DFT results

According to r2SCAN+rVV10, Ba5BiAs2 (I4/mcm) has a transport spin polarization Pt of 96 %.
At the r2SCAN+rVV10 level, La4SiTe3 (No. 139) shows a density of states at the Fermi level with spin-orbit coupling of 0.44 per eV per atom.
According to r2SCAN meta-GGA, Rb3Sr(PO4)2 (No. 12) has a depth of the other spin channel's band edge below the valence band maximum of 0.22 eV and an opposite-spin conduction band edge above the CBM of 5.01 eV.
At the r2SCAN+rVV10 level, SrTeSe2 (No. 6) shows a Te 5s orbital occupancy per atom of 1.9, an occupied Te 5s band centre relative to EF of -11.47 eV, a Te 5p orbital occupancy per atom of 3.9, an occupied Te 5p band centre relative to EF of -3.40 eV, a Se 4p orbital occupancy per atom of 4.8 and an occupied Se 4p band centre relative to EF of -2.89 eV.
At the r2SCAN meta-GGA level, the 119Sn Mössbauer effect in Nb2RuPtSn2 (No. 122) shows a Sn IS vs. CaSnO3 or SnO2 of 1.44 mm/s, a quadrupole splitting (QS) at the Sn site of 0.46 mm/s, an EFG tensor eigenvalue Vzz for Sn of -5.07 ×10²¹ V/m² and an electric field gradient asymmetry η at the tin nucleus of 0.80.
At the r2SCAN meta-GGA level, CuAu8Ga2 (No. 12) shows a Fermi-level density of states of 0.26 per eV per atom.
At the r2SCAN meta-GGA level, Ba2MgZn3Ge4 (No. 115) shows a 400–700 nm absorption cross section per volume of a sphere in water in the small-particle limit of 11 μm²/μm³ and a 700–1350 nm absorption cross section per volume of a sphere in water in the small-particle limit of 7.7 μm²/μm³.
According to r2SCAN meta-GGA, Fe12GaSi3 (No. 166) has a free-carrier plasma frequency of 5.62 eV, a Fermi-surface rms average of vF of 4.48 ×10⁵ m/s, an electrical resistivity times electron MFP of 8.92 ×10⁻¹⁶ Ω m², a smallest intraband plasma frequency of 5.27 eV, a maximum plasma frequency of 5.79 eV and a product of resistivity and electron mean free path along the most favourable axis of 8.12 ×10⁻¹⁶ Ω m².
At the r2SCAN meta-GGA level, Ba2PtSnO6 (No. 166) shows a me* (∥ ab) of 0.61 m_0 and a conduction-band effective mass along c of 7.0 m_0.
According to HSE06 hybrid DFT, SrAu6Ge2 (No. 123) has a theoretical band gap of 0.00 eV.
According to r2SCAN+U, Rb2PuO4 (I4/mmm) has an EFG tensor eigenvalue Vzz for Rb of -1.34 ×10²¹ V/m², an electric field gradient asymmetry η at the rubidium nucleus of 0.03, a magnitude of CQ(Rb) of 4.32 MHz and a maximum rubidium nuclear quadrupole resonance (NQR) frequency of 2.16 MHz.
According to r2SCAN meta-GGA, Cs2Na12S7 (No. 147) has an average partial charge on cesium by Bader partitioning of 0.73 e, an average partial charge on sodium by Bader partitioning of 0.83 e and an average partial charge on sulfur by Bader partitioning of -1.63 e.
At the r2SCAN+rVV10 level, La3Pd3Bi4 (I-43d) shows a Bi 6s orbital occupancy per atom of 1.7, an occupied Bi 6s band centre relative to EF of -10.70 eV, a Bi 6p orbital occupancy per atom of 3.4 and an occupied Bi 6p band centre relative to EF of -2.25 eV.
At the r2SCAN meta-GGA level, LaMgPd2 (No. 59) shows a real part of the dielectric function at 633 nm of -6.6 and an optical dielectric constant (imaginary part, 633 nm) of 12.
According to r2SCAN+rVV10 shifted to the HSE06 gap, CsDyCdTe3 (No. 63) has a n(0) of 2.54, a clamped-ion dielectric permittivity ε(∞) of 6.43, an index of refraction at 589 nm of 2.81, a Δn (long-wavelength limit) of 0.167, a birefringence Δn at 589 nm of 0.265 and an E_onset (direct absorption, α = 1/μm) of 2.34 eV.
According to r2SCAN meta-GGA, ZrIrSi2 (No. 63) has a free-carrier plasma frequency of 4.18 eV, a Fermi-surface rms average of vF of 4.39 ×10⁵ m/s, an electrical resistivity times electron MFP of 13.5 ×10⁻¹⁶ Ω m², a smallest intraband plasma frequency of 2.93 eV, a maximum plasma frequency of 5.06 eV and a product of resistivity and electron mean free path along the most favourable axis of 9.97 ×10⁻¹⁶ Ω m².
According to r2SCAN meta-GGA, Nb13Ru3 (No. 38) has a product of resistivity and electron mean free path along the least favourable axis of 10.0 ×10⁻¹⁶ Ω m².
At the r2SCAN+rVV10 level, In5P3S3 (No. 25) shows an effective mass of electrons along the crystallographic a axis of 0.15 m_0, a conduction-band effective mass along c of 0.16 m_0 and an effective electron mass in the b direction of 0.17 m_0.
According to r2SCAN+rVV10, CsBeVSe3 (No. 63) has an effective mass of electrons along the crystallographic a axis of 0.57 m_0, a conduction-band effective mass along c of 14 m_0 and an effective electron mass in the b direction of 15 m_0.
According to r2SCAN shifted to the HSE06 gap, MgMnZrS4 (No. 74) has a n(0) of 2.56, a clamped-ion dielectric permittivity ε(∞) of 6.57, an index of refraction at 589 nm of 3.03, a Δn (long-wavelength limit) of 0.135, a birefringence Δn at 589 nm of 0.461 and an E_onset (direct absorption, α = 1/μm) of 2.09 eV.
At the r2SCAN+rVV10 level, SrGdCuTeSe2 (Cmcm) shows a Gd spin moment magnitude (with SOC) of 6.96 μ_B.
At the r2SCAN meta-GGA level, ZrTiCSb (No. 187) shows an imaginary part of the interband dielectric function at 0.5 eV of 46, an imaginary part of the interband dielectric function at 0.75 eV of 32, an imaginary part of the interband dielectric function at 1 eV of 30, an imaginary part of the interband dielectric function at 1.25 eV of 28, an imaginary part of the interband dielectric function at 1.5 eV of 26 and an imaginary part of the interband dielectric function at 2 eV of 19.
According to r2SCAN meta-GGA, atacamite-type Cd2(OH)3Cl has a r2SCAN gap without SOC of 2.68 eV.
According to r2SCAN meta-GGA, OsSeS (No. 14) has an E_form of -0.35 eV/atom.
According to r2SCAN meta-GGA, MgHfP2 (No. 166) has a product of resistivity and electron mean free path along the least favourable axis of 61.2 ×10⁻¹⁶ Ω m².
According to r2SCAN meta-GGA, La2Mg12Pt7 (No. 174) has a density of states at the Fermi level with spin-orbit coupling of 0.40 per eV per atom and a cohesive energy with SOC of 3.84 eV/atom.
At the r2SCAN meta-GGA level, Ti2CoIr (No. 123) shows an E_form of -0.71 eV/atom.
According to r2SCAN meta-GGA, SrReON2 (No. 1) has a shortest Re–N distance of 1.81 Å, a shortest Re–O distance of 2.02 Å, a shortest Sr–O distance of 2.61 Å and a shortest Sr–N distance of 2.69 Å.
According to r2SCAN meta-GGA, AgHgRhCl6 (No. 163) has an Ag 4d orbital occupancy per atom of 9.9, a silver 4d band centre (filled states only, valence band top at zero) of -1.99 eV, a Hg 5d orbital occupancy per atom of 10, a mercury 5d band centre (filled states only, valence band top at zero) of -5.79 eV, a Rh 4d orbital occupancy per atom of 7.6 and a rhodium 4d band centre (filled states only, valence band top at zero) of -2.21 eV.
At the r2SCAN meta-GGA level, SrCuIn2 (No. 63) shows an imaginary part of the interband dielectric function at 0.5 eV of 45, an imaginary part of the interband dielectric function at 0.75 eV of 33, an imaginary part of the interband dielectric function at 1 eV of 26, an imaginary part of the interband dielectric function at 1.25 eV of 23, an imaginary part of the interband dielectric function at 1.5 eV of 20 and an imaginary part of the interband dielectric function at 2 eV of 20.
According to r2SCAN meta-GGA, Rh2HfIn (No. 139) has a density of states at the Fermi level with spin-orbit coupling of 0.28 per eV per atom.
At the r2SCAN shifted to the HSE06 gap level, Dion–Jacobson layered perovskite RbSr2Ta3O10 shows an ordinary refractive index at 589 nm of 1.96 and a refractive index nc at 589 nm of 2.01.